Calculated properties

MgYPd4Sn2 [R-3m, rhombohedral], (11-20) facet, 6.9 Å thick by r2SCAN meta-GGA -> mean distance to the nearest neighbour 2.755 Å, distance between the film's outermost nuclei 4.943 Å, shortest distance between two atoms 2.636 Å
SrAgAl2Si [Imm2], (100) surface, 6.3 Å film by r2SCAN meta-GGA -> mean distance to the nearest neighbour 2.697 Å, distance between the film's outermost nuclei 4.508 Å, shortest distance between two atoms 2.493 Å